Computed values

crystal & case & method & remark & result \\
\hline
a free-standing (010) film of 6 cation layers cut from monoclinic (P21/c) ZrO2 & with 3 H2O taken up on each face per 27 Å² cell & r2SCAN+rVV10 & not checked against measurements & interlayer relaxation between cation layers 1 and 2 relative to the bulk (numbered from the surface, averaged over both faces) 0.3 %; interlayer relaxation between cation layers 2 and 3 relative to the bulk (numbered from the surface, averaged over both faces) 0.1 %; interlayer relaxation between cation layers 3 and 4 relative to the bulk (numbered from the surface, averaged over both faces) 0.0 % \\
freestanding HfO$_2$ membrane with (001) faces and 6 cation layers, derived from the polar oIII polymorph (Pca2_1) & polar axis along c, uptake of 1 H$_2$O per face per 26 Å² cell, face polarity as cut & r2SCAN+rVV10 & not checked against measurements; the film left that phase as it relaxed, and what it became depends on the search & relaxation of the metal-layer spacing d_1,2 compared with the bulk crystal (first layer on the positive side of the polarization) -8.8 %; relaxation of the metal-layer spacing d_2,3 compared with the bulk crystal (first layer on the positive side of the polarization) 12.1 %; relaxation of the metal-layer spacing d_3,4 compared with the bulk crystal (first layer on the positive side of the polarization) -9.0 %; relaxation of the metal-layer spacing d_4,5 compared with the bulk crystal (first layer on the positive side of the polarization) 12.1 %; relaxation of the metal-layer spacing d_5,6 compared with the bulk crystal (first layer on the positive side of the polarization) -8.8 % \\
a free-standing (011) film of 3 cation layers cut from polar orthorhombic (Pca21) Hf0.5Zr0.5O2 & polar axis c, Hf and Zr in alternate planes, bare, faces named by its polarization as cut & r2SCAN+rVV10 & this method missed its lab check; the film left that phase as it relaxed, and what it became depends on the search & relaxation of the metal-layer spacing d_1,2 compared with the bulk crystal (first layer on the positive side of the polarization) -0.2 %; relaxation of the metal-layer spacing d_2,3 compared with the bulk crystal (first layer on the positive side of the polarization) -12.1 % \\